r2SCAN+rVV10 run on Pnma LaLuO3(001) on I4/m Ba2CaWO6(112) finished: work of separation = 2.62 J/m², shortest distance across = 1.96 Å, interface dipole = -0.381 eV